According to PBEsol, AgCuAl2 (space group Cmme) (on the lattice of IrCuAl2) has a ρ(300 K) of 10.9 μΩ-cm.
At the r2SCAN level, W4Pt (space group R-3m, rhombohedral) shows a ρ(300 K) of 36.9 μΩ-cm.
At the PBEsol level, Sr2Ir2InSi (space group P4mm, tetragonal) shows a ρ(300 K) of 36.3 μΩ-cm.
According to r2SCAN, LaCaAuAg (space group F-43m, cubic) has a ρ(300 K) of 26.2 μΩ-cm.
At the PBEsol level, MoAgNi2 (space group Pmm2) (on the lattice of MoRuNi2) shows a ρ(300 K) of 51.1 μΩ-cm.
According to PBEsol, Ti2Al3 (space group P4/m, tetragonal) has a ρ(300 K) of 31.5 μΩ-cm.
According to PBEsol, NbMo5 (space group P4/mmm, tetragonal) has a ρ(300 K) of 5.2 μΩ-cm.
At the r2SCAN level, B19 VPt shows a ρ(300 K) of 27.4 μΩ-cm.
At the PBEsol level, MgYZnGa (space group F-43m) (on the lattice of MgYAuGa) (remark: doubtful) shows a ρ(300 K) of 18.0 μΩ-cm.
According to r2SCAN, ordered Hf0.5Ti1.5NbN3 (space group P312, trigonal) has a ρ(300 K) of 45.4 μΩ-cm.
At the PBEsol level, TaNi6In (space group P4/mmm, tetragonal) shows a ρ(300 K) of 12.9 μΩ-cm.
According to PBEsol, BaNbO3 (space group Cmmm, orthorhombic) (at the lattice parameters of SrNbO3) has a ρ(300 K) of 7.2 μΩ-cm.
According to PBEsol, ZrMoZn4 (space group F-43m, cubic) has a ρ(300 K) of 41.2 μΩ-cm.
At the r2SCAN level, Mg2ScCu (space group P4mm, tetragonal) shows a ρ(300 K) of 11.0 μΩ-cm.
At the r2SCAN level, LaRu2Ge2 (space group I4/mmm) shows a ρ(300 K) of 19.4 μΩ-cm.
According to PBEsol, Ti4In3 (space group P6/mmm) has a ρ(300 K) of 26.2 μΩ-cm.
At the PBEsol level, WMoAgAl9 (space group P312, trigonal) (remark: doubtful) shows a ρ(300 K) of 175.9 μΩ-cm.
At the r2SCAN level, HfTa2AlC4 (space group Pmmm) shows a ρ(300 K) of 22.4 μΩ-cm.
According to PBEsol, TiRuCu4 (space group F-43m, cubic) has a ρ(300 K) of 71.7 μΩ-cm.
At the PBEsol level, W2CuNi (space group P4/mmm, tetragonal) shows a ρ(300 K) of 19.9 μΩ-cm.
According to r2SCAN, Ti2TaGeSi5 (space group C2, monoclinic) has a ρ(300 K) of 13.4 μΩ-cm.
According to r2SCAN, Ti2AlN (space group P63/mmc, hexagonal) (strained +2.25% in shear between [0001] and [11-20]) has a ρ(300 K) of 18.9 μΩ-cm. As measured, unstrained Ti2AlN (211 MAX phase, P63/mmc) has a resistivity of 34.3 μΩ cm (300 K, sample b, residual resistivity ratio 2.8).
According to PBEsol, HfZrSi (space group P63/mmc, hexagonal) has a ρ(300 K) of 30.2 μΩ-cm.
At the PBEsol level, TaRu2Co (space group P4/mmm, tetragonal) shows a ρ(300 K) of 12.2 μΩ-cm.